Formula  Symmetry  Case  Functional  Remark  Result
amorphous SiO2 film on amorphous InGaZnO4  -  Zn atom (bonded to 4 O at 1.92 to 2.21 Å; 2.6 Å from the defect's centre; 6.2 Å into the amorphous InGaZnO4 from the interface) at an O vacancy with added F (charge +1; 6.4 Å into the amorphous InGaZnO4 from the interface) in a stack  HSE06 ΔSCF  atoms' shifts narrowly missed their lab check; one small model of the interface  Zn 2p core-level shift relative to the same atom in the defect-free structure 0.67 eV
Si0.5Ge0.5(100)-(2×1):H (one H per dimer atom)  -  etch step (*Si)GeF3 + HF(g) + H2O(g) → *SiH + GeF4(g) + H2O(g) (HF breaking the last Ge-Si back bond, with H2O as the proton's relay; once the site has reacted with 2 HF), at the Ge atom initially coordinated to three F at 1.73, 1.75 and 1.75 Å and one Si at 2.39 Å, breaking the 2.39 Å bond, 1.22 nm² supercell  rev-vdW-DF2//r2SCAN+rVV10  r2SCAN+rVV10 missed its lab check on barriers; a lower path may exist; one random arrangement of the alloy  forward barrier from the adsorbed state 2.28 eV; transition-state energy relative to the separated reactants 1.31 eV
clean monoclinic WO3(001)  -  ordered monolayer of the carboxylic acid C7HF5O2 (R-COOH → RCOO* + H*, R = pentafluorophenyl, H* on a surface anion), 1.84 molecules per square nanometre, with 1 in the computational cell  rev-vdW-DF2  this kind of calculation missed its lab check; such changes were mostly too negative; protons moved, so the layer isn't quite the equation's product  change in work function after coating, taken as the vacuum-level step with band bending neglected -0.81 eV
clean (0001)-oriented β-Si3N4 surface  -  etch step Br2(g) → Br (on 1 N and 1 Si) + Br (on 1 Si) (Br2 breaking its Br-Br bond), 1.50 nm² surface cell  RPBE//r2SCAN+rVV10  not checked against measurements; a lower path may exist; the surface is metastable, as it has a lower form  forward barrier from the adsorbed state 0.72 eV; transition-state energy relative to the separated reactants -0.02 eV; reverse barrier height 0.67 eV
clean (110) face of InP  -  neutral Si atom on P's site, 1.47 nm² surface cell  r2SCAN+rVV10  -  q(Si) from Bader partitioning, first atomic layer -0.35 e; Bader charge of Si in the second atomic layer -0.40 e; Bader partial charge on silicon in the 3rd atomic layer -0.43 e; silicon Bader charge, fourth atomic layer -0.41 e; sixth-layer Si Bader charge -0.42 e
NiAl  Pm-3m, no. 221  random distribution of B on the Al sublattice, c = 11.8/100 per lattice site, or 24% relative to Al sites only  DFT-PBEsol  the lattice partly rebuilt itself on relaxing; not fully relaxed  atomic RMSD from ideal lattice sites 0.42 Å; greatest principal strain in any simulation cell with respect to the perfect crystal of equal volume, uncertain by ≤2 points 2.1 %
amorphous Ga-Zn-O with Ga:Zn = 5:1  -  O atom (bonded to 3 Ga at 1.88 to 1.92 Å), sample 6, generated by quenching, no defect introduced  r2SCAN with semicore states  such values missed their lab check; a learned potential made the glass  ¹⁷O QCC (C_Q) 6.53 MHz
amorphous In-Zn oxide (In:Zn = 1:3)  -  O atom (bonded to 1 In and 3 Zn; 2.78 Å from the defect) at an O vacancy holding one H (charge -1; as H on metal; the missing O was bonded to 1 In and 3 Zn; nearest metals Zn at 1.5 Å, Zn at 1.9 Å, In at 2.2 Å, Zn at 2.7 Å and Zn at 2.9 Å)  DFT (r2SCAN)  not checked against measurements; a learned potential made the glass; it may ionize in a larger cell; metals trap two of the electrons, and in HSE06 such forms are almost never as stable as charge +1; without the cell's charged background, about 0.2 eV higher per unit of positive charge; with the core hole its sign may differ  initial-state chemical shift of the O 1s binding energy from its mean in the defect-free film 0.04 eV; defect-induced initial-state shift in the O 1s binding energy of the same atom -0.44 eV